When an In atom (neighbours O at 2.08, 2.11, 2.13 and 2.48 Å; H at 1.85 Å; nearest metal Ga at 3.03 Å; 1.85 Å from the defect) at an O vacancy holding one H (charge -1; as H on metal; the missing O was bonded to 2 In and 1 Ga; nearest metals Ga at 1.6 Å, In at 2.1 Å, In at 2.7 Å, Ga at 3.5 Å and Ga at 3.6 Å) in non-crystalline InGaZnO4 formed by cooling at 270 kelvin per picosecond is calculated with r2SCAN ΔSCF (remark: not checked against measurements; a learned potential made the glass; it may ionize in a larger cell; metals trap two of the electrons, and in HSE06 such forms are almost never as stable as charge +1; without the cell's charged background, about 0.2 eV higher per unit of positive charge), the ΔBE(In 3d) relative to the In mean in the defect-free film is -0.04 eV.
We ran r2SCAN ΔSCF on an In atom (with a share of the trapped electrons; neighbours O at 2.18, 2.19, 2.22, 2.23 and 2.37 Å; nearest metal In at 2.79 Å; 2.87 Å from the defect) at interstitial H (charge -1; as a hydroxyl; nearest metals Zn at 2.4 Å, Zn at 2.5 Å, In at 2.8 Å, In at 2.9 Å and In at 2.9 Å) in In-Ga-Zn oxide (amorphous, 2:2:1 metal atomic ratio) (remark: not checked against measurements; a learned potential made the glass; metals trap two of the electrons, and in HSE06 such forms are almost never as stable as charge +1; includes a lasting rearrangement of the glass; without the cell's charged background, about 0.2 eV higher per unit of positive charge) and found that its ΔBE(In 3d) relative to the In mean in the defect-free film is -0.45 eV.
We ran LAK ΔSCF on r2SCAN geometries on an In atom (neighbours O at 2.06, 2.09, 2.25 and 2.49 Å; H at 1.82 Å; nearest metal Zn at 3.28 Å; 1.82 Å from the defect) at interstitial H (charge -1; as H on metal; nearest metals In at 1.8 Å, In at 2.0 Å, Ga at 2.8 Å, Zn at 3.3 Å and Zn at 3.4 Å) in amorphous In-Ga-Zn oxide (In:Ga:Zn = 4:2:3) (remark: not checked against measurements; a learned potential made the glass; usually not the lowest form at this charge; includes a lasting rearrangement of the glass; without the cell's charged background, about 0.2 eV higher per unit of positive charge) and found that its ΔBE(In 3d) relative to the In mean in the defect-free film is 0.23 eV.
We ran LAK ΔSCF on r2SCAN geometries on an In atom (with a share of the trapped electrons; neighbours O at 2.18, 2.22, 2.34, 2.35 and 2.51 Å; nearest metal Ga at 3.11 Å; 2.2 Å from the defect) at an O vacancy holding one H (charge -1; as H on metal; the missing O was bonded to 1 In and 2 Ga; nearest metals Ga at 1.9 Å, Ga at 2.0 Å, In at 2.2 Å, In at 3.1 Å and Ga at 3.2 Å) in amorphous InGaO_x (In/Ga = 1/1) (remark: not checked against measurements; a learned potential made the glass; it may ionize in a larger cell; metals trap two of the electrons, and in HSE06 such forms are almost never as stable as charge +1; without the cell's charged background, about 0.2 eV higher per unit of positive charge) and found that its ΔBE(In 3d) relative to the In mean in the defect-free film is -0.80 eV.
When interstitial O (O_i) in bixbyite indium(III) oxide [Ia-3] (charge +2, atom: In with 5 O at 2.06 to 2.20 Å, 4.3 Å from the defect) is calculated with PBEsol ΔSCF on r2SCAN geometries (remark: such values missed their lab check, which had only other elements), the In 3d binding energy shift with respect to the corresponding site in the pristine bulk is 0.89 eV and the In 3d core-level binding energy shift relative to the average over In sites in the perfect crystal is 0.90 eV.
When an In atom (bonded to 6 O at 2.07 to 2.46 Å; 6.8 Å into the amorphous In3GaZn2O8 from the interface) in a stack of amorphous In3GaZn2O8 capped with amorphous Al2O3 is calculated with PBEsol ΔSCF on HSE06 geometries (remark: atoms' shifts narrowly missed their lab check; one small model of the interface), the In 3d core-electron binding energy shift (ΔCEBE), with the a-In3GaZn2O8 interior average set to zero is -0.02 eV, the In 3d BE shift due to initial-state effects, relative to the average BE inside the a-In3GaZn2O8 layer is -0.03 eV and the final-state screening component of the In 3d XPS shift from the mean line in the bulk-like region of the amorphous In3GaZn2O8 is 0.01 eV.
When an In atom (neighbours O at 2.00, 2.11, 2.20 and 2.23 Å; H at 1.84 Å; nearest metal Zn at 3.17 Å; 1.84 Å from the defect) at an O vacancy holding two H (charge +2; as one H on metal and a hydroxyl; the missing O was bonded to 4 In; nearest metals In at 1.9 Å, In at 2.2 Å, In at 2.3 Å, In at 2.3 Å and Zn at 3.5 Å) in amorphous In-Zn oxide (In:Zn = 1:1) is calculated with HSE06 ΔSCF on r2SCAN geometries (remark: not checked against measurements; a learned potential made the glass; without the cell's charged background, about 0.2 eV higher per unit of positive charge), the ΔBE(In 3d) relative to the In mean in the defect-free film is 0.34 eV.
We ran r2SCAN ΔSCF on an In atom (with a share of the trapped electrons; neighbours O at 2.09, 2.18, 2.23 and 2.49 Å; nearest metal Zn at 3.06 Å; 1.69 Å from the defect) at an O vacancy (charge 0; the missing O was bonded to 3 In and 1 Zn; nearest metals In at 1.7 Å, In at 2.1 Å, Zn at 2.3 Å, In at 2.4 Å and Zn at 3.3 Å) in amorphous In-Ga-Zn oxide (In:Ga:Zn = 4:1:1) (remark: not checked against measurements; a learned potential made the glass; it may ionize in a larger cell) and found that its ΔBE(In 3d) relative to the In mean in the defect-free film is -0.53 eV.